First-principles data

In3P2As (Cc, No. 9) by PBEsol -> min. In–1NN distance 2.542 Å, longest center-to-vertex distance in the In coordination polyhedron 2.627 Å
Au3InSb (P2/m, No. 10) by PBEsol -> min. In–1NN distance 2.725 Å
YInSc2Al2N6 (C2) by PBE -> min. In–1NN distance 2.263 Å, longest center-to-vertex distance in the In coordination polyhedron 2.388 Å
Sc4InN5 (C2/m, No. 12) by PBEsol -> min. In–1NN distance 2.310 Å, longest center-to-vertex distance in the In coordination polyhedron 2.313 Å
In3Se2S (Cm, No. 8) by PBE+D3(BJ) -> min. In–1NN distance 2.543 Å, longest center-to-vertex distance in the In coordination polyhedron 2.795 Å
InGa3Se3S (P3m1), at 6 GPa by r²SCAN+D3(BJ) (remark: doubtful) -> min. In–1NN distance 2.548 Å
CuInBr4 (C2/m, No. 12) by PBE+D3(BJ) -> min. In–1NN distance 2.645 Å, longest center-to-vertex distance in the In coordination polyhedron 2.756 Å
BaSrIn2O5 (Cc, No. 9) by PBE -> min. In–1NN distance 2.044 Å, longest center-to-vertex distance in the In coordination polyhedron 2.354 Å
CdHgIn2Al2O8 (Pm, No. 6) by PBE -> min. In–1NN distance 2.181 Å, longest center-to-vertex distance in the In coordination polyhedron 2.249 Å